DFT results

| crystal | symmetry | case | method | remark | result |
|---|---|---|---|---|---|
| pristine Pt(111) | - | one impact of a neutral 6.8 eV Xe atom, target at 0 K, bombarded at 30° to the normal, line of incidence 1.11 and 1.77 Å from two Pt atoms in the top surface plane | r2SCAN molecular dynamics | not checked against measurements; one trajectory, not a mean | kinetic energy of the reflected Xe 1.89 eV; share of its energy that the reflected Xe keeps 27.8 %; exit angle of the reflected Xe (from the normal) 34 degrees; scattering angle of the reflected Xe (from its incident direction) 117 degrees |
| a free-standing (-111) film of 6 cation layers cut from monoclinic (P21/c) HfO2 | - | bare, doped with 2 N for O and 1 O vacancy per 44 Å² cell, dopants in the second cation layer | r2SCAN+rVV10 | this method missed its lab check | segregation energy from the film's middle (negative if favorable) -0.164 eV per N |
| cubic perovskite CsAuCl3 | - | crystal structure from r2SCAN | HSE06 + Boltzmann transport with a constant mean free path | not checked against measurements; without dispersion, so weakly bound layers or chains may lie too far apart | transverse orbital magnetoresistance Δρ/ρ (averaged over three axes, with field times mean free path at 100 T nm) 0.47 %; transverse orbital magnetoresistance Δρ/ρ (averaged over three axes, with field times mean free path at 1000 T nm) 21 %; longitudinal orbital magnetoresistance Δρ/ρ (averaged over three axes, with field times mean free path at 100 T nm) 0.17 %; longitudinal orbital magnetoresistance Δρ/ρ (averaged over three axes, with field times mean free path at 1000 T nm) 3.0 % |
| gaseous CoI(CO)3 | - | name: tricarbonyliodocobalt | B2GP-PLYP-D3(BJ)//ωB97X-D3(BJ) | not checked against measurements; a ground state's spin is unsure; spin-contaminated | adiabatic electron affinity 1.92 eV |
| Ga(OH)2(H2O)-PH2 + Br2 reaction in water (Ga–P bond oxidation, cluster model of GaP) | - | 3 more waters included explicitly, 1 mol dm⁻³ etchant, oxidation proceeds stepwise | r2SCAN-D4/SMD//B3LYP-D4 | this method missed its lab check; no saddle was found, so a constrained structure stands in for it; includes the metal's uptake of water; the metal may hold too few waters | Gibbs energy of the second transition state relative to the separated reactants (P-Br forms, 25 °C) -144.7 kJ/mol |
| Cu3Al | Pmmn | interstitial Cu, with the a axis shorter than b | PBEsol + transition-state theory with r2SCAN vibrations | the same calculation in r2SCAN missed its lab check on diffusion in compounds; the barrier is too low for transition-state theory | log10 of the defect's own diffusion coefficient in cm²/s at 300 °C (along a) -3.2 |
| MgO | - | N–vacancy defect pair (N_O–V_O), minimum-energy configuration at every charge state | DFT-r2SCAN | not checked against measurements | relaxation volume (charge +1, Fermi level at the valence band top) 7.5 Å³; relaxation volume (charge +1, Fermi level at the conduction band bottom) 17.3 Å³; slope of the formation energy with tensile biaxial strain in the (001) plane (charge +1, Fermi level at the valence band top, minimum over orientations) -119 meV/%; slope of the formation energy with tensile biaxial strain in the (001) plane (charge +1, Fermi level at the valence band top, maximum over orientations) -85 meV/%; slope of the formation energy with tensile strain under uniaxial stress along [110] (charge +1, Fermi level at the valence band top, minimum over orientations) -57 meV/%; slope of the formation energy with tensile strain under uniaxial stress along [110] (charge +1, Fermi level at the valence band top, maximum over orientations) -23 meV/% |
| slab model of the monoclinic ZrO2 (110) surface (P21/c, free-standing, 8 cation layers) | - | biaxial strain ε = -1.5%, bare surfaces | r2SCAN on r2SCAN+rVV10 geometries | not checked against measurements | surface energy (mean of both faces, relative to the equally strained crystal) 1.56 J/m2; energy relative to the bulk monoclinic (P21/c) phase without strain 479.0 meV per cation; energy of the equally strained crystal that it was cut from relative to the bulk monoclinic (P21/c) phase without strain 23.3 meV per cation; magnitude of the difference between its faces' vacuum levels 0.00 eV |
| two-atom system of uncharged Cr and Ir in free space | - | unrestricted formalism, lowest electronic state obtained | scalar-relativistic r2SCAN | - | expectation value of S² (1.3 Å apart) 3.76; expectation value of S² (1.4 Å apart) 3.77; expectation value of S² (1.5 Å apart) 3.78; expectation value of S² (1.6 Å apart) 3.80; expectation value of S² (1.8 Å apart) 3.89; expectation value of S² (2 Å apart) 4.25 |
| Pca2_1 ZrO2:(La,Si) with 12.5% La and 6.25% Si on the cation sublattice and 3.12% charge-compensating V_O on the O sublattice | - | cell and ions relaxed to zero stress, single Zr26La4Si2O62 SQS cell | r2SCAN+rVV10 | the polar phase is strongly distorted | mean Bader charge of La 2.16 e; mean Bader charge of Zr 2.68 e; mean Bader charge of Si 3.30 e; mean Bader charge of O -1.37 e |
| quartz (SiO2) | P3221, trigonal | N–Cu defect pair (N_O–Cu_i), charge -1, spin 1/2, about C1 symmetry, nucleus: O with 2 Si at 1.60 to 1.74 Å and 1 Cu at 2.36 Å, 2.36 Å from the atom with the most spin | r2SCAN on HSE06 geometries | this charge is never the stable one; in a test radical the isotropic part was over 25% off the all-electron value | isotropic ¹⁷O hyperfine coupling a -166 MHz; axial ¹⁷O hyperfine coupling b (A∥ = a + 2b) -27.2 MHz |
| ZnO | - | N–vacancy defect pair (N_O–V_Zn), charge 0, spin 1/2, about C1 symmetry, nucleus: Zn with 3 O at 1.96 to 2.02 Å and 1 N at 1.99 Å, 1.99 Å from the atom with the most spin | DFT-HSE06 | this charge is never the stable one; the isotropic part lacks core polarization | principal ⁶⁷Zn hyperfine value (smallest in size) -7.55 MHz; principal ⁶⁷Zn hyperfine value (middle in size) -12.4 MHz; principal ⁶⁷Zn hyperfine value (largest in size) -14.6 MHz |